Simulation summary

crystal	space group	system	method	remark	formation energy E$_{f}$ [eV]
L12 CrNi$_{3}$	-	neutral O$_{\mathrm{i}}$, Cr-rich environment, 32 atoms per supercell	MS0	doubtful: it includes the strain energy of another functional's geometry	1.4
magnesium hafnate	R-3	neutral Hf$_{\mathrm{Mg}}$, vs. pure elements, 40 atoms/cell	LDA	doubtful: it includes the strain energy of another functional's geometry	1.8
ZrTiPd	P4/mmm	neutral V$_{\mathrm{Ti}}$, vs. pure elements, 54 atoms/cell	HSE	doubtful: it includes the strain energy of another functional's geometry	2.9
Fe$_{6}$Co	R-3m	neutral C$_{\mathrm{i}}$, Co-rich environment, 28 atoms per supercell	MACE-MPA-0 (machine-learned potential)	-	1.2
CaB$_{2}$S$_{4}$	Cc	neutral V$_{\mathrm{B}}$ (3-fold site), vs. pure elements, 42 atoms/cell	HSE	-	2.6
Mg$_{2}$Zn$_{4}$S$_{3}$Se$_{3}$	Cm	neutral S$_{\mathrm{Se}}$ (next to 4 Zn), vs. pure elements, 48 atoms/cell	r2SCAN+D4	doubtful: it includes the strain energy of another functional's geometry	-0.3
Ca$_{2}$AgBiSe$_{4}$	P2/m	neutral V$_{\mathrm{Ca}}$ (site 2 of 2), vs. pure elements, 32 atoms/cell	r²SCAN	-	5.6
Pt$_{2}$GaSi	P2$_{1}$/m	neutral Ga$_{\mathrm{i}}$, vs. pure elements, 32 atoms/cell	rev-vdW-DF2	doubtful: it includes the strain energy of another functional's geometry	3.0
Ba$_{2}$P$_{7}$Br	P2$_{1}$/m	neutral P$_{\mathrm{i}}$, vs. pure elements, 40 atoms/cell	r²SCAN	-	2.0
Y$_{4}$Pd$_{3}$Cu	Pmm2	neutral Cu$_{\mathrm{Y}}$ (next to 2 Cu and 5 Pd), vs. pure elements, 32 atoms/cell	GGA-PBEsol	-	2.2
ZrV$_{4}$Ru$_{5}$	P4/mmm	neutral Vac$_{\mathrm{Zr}}$, vs. pure elements, 40 atoms/cell	GGA-PBEsol	-	3.2
HfSnS$_{4}$	P3m1	neutral Hf$_{\mathrm{Sn}}$ (site 1 of 2), vs. pure elements, 48 atoms/cell	optB88-vdW	doubtful: it includes the strain energy of another functional's geometry	-3.6